When TlAsSe₂ (space group #160) is calculated with MACE-MPA-0 (machine-learned potential) (remark: without LO-TO splitting), the highest Γ-point phonon frequency is 218 cm⁻¹. We ran PET-OMAD-S (machine-learned potential) on rhombohedral In$_2$Ga$_2$N$_3$Sb (space group R3m, no. 160) (remark: without LO-TO splitting) and found that its highest Γ-point phonon frequency is 600 cm⁻¹. We ran PBEsol on cubic LiNbOsSi (space group F-43m, no. 216) (remark: without LO-TO splitting) and found that its highest Γ-point phonon frequency is 461 cm⁻¹. We ran PBEsol on orthorhombic SrAg$_2$SiS$_4$ (space group I222, no. 23) (remark: without LO-TO splitting) and found that its highest Γ-point phonon frequency is 508 cm⁻¹. We ran r2SCAN on monoclinic ordered Mg$_{0.5}$Cd$_{0.25}$Zn$_{0.25}$Se (space group Cm, no. 8) (-0.8% (001) biaxial strain) (remark: without LO-TO splitting) and found that its highest Γ-point phonon frequency is 303 cm⁻¹. When hexagonal BaLiSn (space group P6$_3$/mmc, no. 194) is calculated with PBEsol (remark: without LO-TO splitting), the highest Γ-point phonon frequency is 290 cm⁻¹. When orthorhombic YGa$_3$N$_4$ (space group Pmm2, no. 25) is calculated with HSE06 (remark: without LO-TO splitting), the highest Γ-point phonon frequency is 704 cm⁻¹. When Eu2Co4AsP3 (space group Amm2) is calculated with PET-OMat-S (machine-learned potential) (remark: doubtful: it relaxed to a cell whose proportions differ from the given one's by over 8%; without LO-TO splitting), the highest Γ-point phonon frequency is 363 cm⁻¹. When ScInAl2N4 (space group P2/m) is calculated with PBEsol (remark: without LO-TO splitting), the highest Γ-point phonon frequency is 657 cm⁻¹. We ran r2SCAN on MgLa2Al (space group Fm-3m) (remark: without LO-TO splitting) and found that its highest Γ-point phonon frequency is 201 cm⁻¹. We ran HSE06 on tetragonal Ni$_2$CuGa (space group P4/mmm, no. 123) (remark: without LO-TO splitting) and found that its highest Γ-point phonon frequency is 270 cm⁻¹. We ran r2SCAN on tetragonal Cu$_3$Sc$_3$SiSe$_8$ (space group P-4, no. 81) (-3.6% (001) biaxial strain) (remark: without LO-TO splitting) and found that its highest Γ-point phonon frequency is 402 cm⁻¹. We ran LDA on Ni3Al (space group Fm-3m) (remark: without LO-TO splitting) and found that its highest Γ-point phonon frequency is 341 cm⁻¹. When cubic IrGa$_2$ (space group Fm-3m, no. 225) is calculated with optB88-vdW (remark: without LO-TO splitting), the highest Γ-point phonon frequency is 168 cm⁻¹. We ran PBEsol on hexagonal ScCo$_3$B$_2$ (space group P6/mmm, no. 191) (under uniaxial strain of +3% in the [11-20] direction) (remark: without LO-TO splitting) and found that its highest Γ-point phonon frequency is 680 cm⁻¹. When orthorhombic MgInAlO$_4$ (space group Imma, no. 74) is calculated with r2SCAN (remark: without LO-TO splitting), the highest Γ-point phonon frequency is 670 cm⁻¹. We ran r2SCAN on orthorhombic LuBO$_3$ (space group Pmmn, no. 59) (remark: without LO-TO splitting) and found that its highest Γ-point phonon frequency is 1470 cm⁻¹. We ran PBEsol on monoclinic Ni$_2$CuZn (space group C2/m, no. 12) (constrained to the Ir$_2$CuZn lattice) (remark: without LO-TO splitting) and found that its highest Γ-point phonon frequency is 191 cm⁻¹. When ZrGa2Al (space group I-4m2) is calculated with HSE06 (remark: without LO-TO splitting), the highest Γ-point phonon frequency is 279 cm⁻¹. When SrCuSn (space group P63/mmc) (on the lattice of SrCuGe) is calculated with PBEsol (remark: without LO-TO splitting), the highest Γ-point phonon frequency is 285 cm⁻¹. We ran PBEsol on tetragonal HfZr$_4$TiN$_6$ (space group P4mm, no. 99) (remark: without LO-TO splitting) and found that its highest Γ-point phonon frequency is 627 cm⁻¹. When WSn2S2Se4 (space group P3m1) is calculated with r2SCAN+rVV10 (remark: without LO-TO splitting), the highest Γ-point phonon frequency is 344 cm⁻¹. We ran LDA on ZnY3N (space group Pmmm) (on the lattice of MgY3N) (remark: without LO-TO splitting) and found that its highest Γ-point phonon frequency is 400 cm⁻¹. We ran PBEsol on Na2BaPtO4 (space group I-4m2) (remark: without LO-TO splitting) and found that its highest Γ-point phonon frequency is 693 cm⁻¹.